Compound  Symmetry  System  Method  Result
ZnKP  P6_3/mmc  -  r2SCAN+rVV10  density 3.16 g/cm³; energy above competing phases -103 meV/atom; cohesive energy 2.64 eV/atom
Bi4Rh2Ba3  I2_12_12_1  NSP calculation  DFT (r2SCAN)  formation energy -0.59 eV/atom
WMnZn2S6  P1  -  r2SCAN+rVV10  density 4.80 g/cm³; energy above competing phases 75 meV/atom; cohesive energy 4.20 eV/atom
W2Ge  P-1  -  DFT (r2SCAN)  volume 18.1 Å³/atom